Formula & Space group & System & Method & Result \\
\hline
Ga₄N₃As & P3m1 & (10-10) in-plane biaxial strain of +1.5% & r²SCAN+D3(BJ)-ATM & density of states within about 0.2 eV of the Fermi level 0.093 states/eV per atom; mean in-plane stress, positive in tension 3.776 GPa \\
LaYAg₂ intermetallic & Fm-3m & - & MS-B86bl & density of states within about 0.2 eV of the Fermi level 0.701 states/eV per atom; mean Fermi velocity 3.929 10⁵ m/s \\
Ta₆MoW₃ intermetallic & Amm2 & - & LDA (VWN) & density of states within about 0.2 eV of the Fermi level 0.839 states/eV per atom \\
Y₂AsTe & R-3m & - & SCAN & density of states within about 0.2 eV of the Fermi level 0.368 states/eV per atom; mean Fermi velocity 6.248 10⁵ m/s \\
Ga₂B₃As₃Sb₂ & Imm2 & - & HSE & density of states within about 0.2 eV of the Fermi level 0.024 states/eV per atom \\
calcium scandium nickel arsenide (CaScNi₂As₂) & P-3m1 & lattice fixed to that of CaYNi₂As₂ & optB86b-vdW & density of states within about 0.2 eV of the Fermi level 0.560 states/eV per atom \\
WPd3 & I4/mmm & at 2.5 GPa & r²SCAN & density of states within about 0.2 eV of the Fermi level 0.609 states/eV per atom; mean Fermi velocity 4.219 10⁵ m/s \\
gold antimonide (AuSb) & P6₃/mmc & - & vdW-DF2 & density of states within about 0.2 eV of the Fermi level 0.510 states/eV per atom; mean Fermi velocity 7.588 10⁵ m/s \\
yttrium copper phosphide (YCuP₂) & I-4m2 & - & r²SCAN+rVV10 & density of states within about 0.2 eV of the Fermi level 0.212 states/eV per atom; mean Fermi velocity 5.084 10⁵ m/s \\
strontium indium tin germanide (Sr₃In₂SnGe) & Imm2 & - & BLYP & density of states within about 0.2 eV of the Fermi level 0.316 states/eV per atom \\
scandium cobalt carbide (ScCoC₂) & Amm2 & - & GGA-PBEsol & density of states within about 0.2 eV of the Fermi level 0.393 states/eV per atom; shear modulus (Hill average) 105.9 GPa; Young's modulus (Hill average) 269.4 GPa; Drude plasma energy (mean over directions) 2.985 eV; resistivity times mean free path, ρλ (mean over directions) 17.00 10⁻¹⁶ Ω m²; Poisson's ratio (Hill average) 0.272 \\
RuPt₂Li intermetallic & P4/mmm & lattice fixed to that of RuPt₂Au & LAK & density of states within about 0.2 eV of the Fermi level 0.912 states/eV per atom; mean Fermi velocity 4.090 10⁵ m/s \\
V2MoCr & F-43m & +3% biaxial strain in the (001) plane, other dimensions held & HSE12s & density of states within about 0.2 eV of the Fermi level 0.846 states/eV per atom; mean Fermi velocity 4.992 10⁵ m/s; energy relative to the unstrained cell 36.92 meV/atom; mean in-plane stress, positive in tension 14.38 GPa \\
vanadium nickel silicide (VNi₂Si₂) & I4/mmm & lattice fixed to that of TaNi₂Si₂ & r²SCAN & density of states within about 0.2 eV of the Fermi level 0.420 states/eV per atom; spin polarisation near the Fermi level -59.02 %; largest spin moment on one atom 1.292 μB \\
RuPt & Pm-3m & on the lattice of RuAl & GGA-PBEsol & density of states within about 0.2 eV of the Fermi level 1.196 states/eV per atom; mean Fermi velocity 4.589 10⁵ m/s \\
MAX-phase Nb₂GaC & - & under biaxial strain of +1.5% in the (0001) plane, other dimensions fixed & r²SCAN & density of states within about 0.2 eV of the Fermi level 0.438 states/eV per atom; energy relative to the unstrained cell 8.239 meV/atom; mean in-plane stress, positive in tension 5.796 GPa \\
TaAu intermetallic & Cmme & P = 10 GPa & HSE & density of states within about 0.2 eV of the Fermi level 0.548 states/eV per atom; mean Fermi velocity 5.747 10⁵ m/s \\
Pd₂InAl intermetallic & P4/mmm & - & N12 & density of states within about 0.2 eV of the Fermi level 0.335 states/eV per atom; Drude plasma energy (mean over directions) 7.357 eV; Drude plasma energy (in the basal plane) 7.663 eV; Drude plasma energy (along c) 6.703 eV; resistivity times mean free path, ρλ (mean over directions) 9.294 10⁻¹⁶ Ω m²; resistivity times mean free path, ρλ (in the basal plane) 8.493 10⁻¹⁶ Ω m² \\
TiAgZn2 & Fm-3m & - & WC & density of states within about 0.2 eV of the Fermi level 0.635 states/eV per atom; mean Fermi velocity 3.280 10⁵ m/s \\
CaIrSn intermetallic & P4/nmm & - & GGA-PBEsol & density of states within about 0.2 eV of the Fermi level 0.491 states/eV per atom; shear modulus (Hill average) 36.26 GPa; Young's modulus (Hill average) 93.25 GPa; elastic constant C11 147.0 GPa; elastic constant C12 50.59 GPa; elastic constant C13 39.36 GPa \\
AlB2-type ScB₂ & P6/mmm & [0001] axis strained uniaxially by +3% & rVV10 & density of states within about 0.2 eV of the Fermi level 0.334 states/eV per atom; mean Fermi velocity 5.784 10⁵ m/s; energy relative to the unstrained cell 9.475 meV/atom; uniaxial stress, positive in tension 9.758 GPa \\
Si₄CGe₃ & Amm2 & P = 3 GPa & GFN1-xTB (tight binding) & density of states within about 0.2 eV of the Fermi level 0.177 states/eV per atom \\
calcium yttrium germanide (CaYGe₂) & Amm2 & lattice fixed to that of CaYSi₂ & TPSS & density of states within about 0.2 eV of the Fermi level 0.529 states/eV per atom; mean Fermi velocity 3.791 10⁵ m/s \\
Sr₂PtZn intermetallic & P4/mmm & - & MS-B86bl & density of states within about 0.2 eV of the Fermi level 0.602 states/eV per atom; energy relative to the R3m structure 218.6 meV/atom \\